Calculated properties

Compound  Space group  Functional  Formation energy [eV per atom]
Sn4MgZnO6  Pm  DFT-PBEsol  -1.43